r2SCAN meta-GGA predicts that CuNi<sub>3</sub>Ca<sub>2</sub>As<sub>4</sub> in P-4m2 has a width of the hyperbolic region of 0.00 eV and a mean imaginary dielectric constant ε₂ due to interband transitions at wavelengths of 800 to 2500 nm of 35.
r2SCAN meta-GGA gives Au<sub>3</sub>YCa<sub>2</sub> in Cmmm a width of the hyperbolic region of 0.00 eV and a mean imaginary dielectric constant ε₂ due to interband transitions at wavelengths of 800 to 2500 nm of 24.
r2SCAN meta-GGA gives Zn<sub>6</sub>PtPd in Fmmm a width of the hyperbolic region of 0.00 eV and a mean imaginary dielectric constant ε₂ due to interband transitions at wavelengths of 800 to 2500 nm of 39.
r2SCAN meta-GGA gives Ba8Au2In3 in Cmmm a width of the hyperbolic region of 0.00 eV and a mean imaginary dielectric constant ε₂ due to interband transitions at wavelengths of 800 to 2500 nm of 27.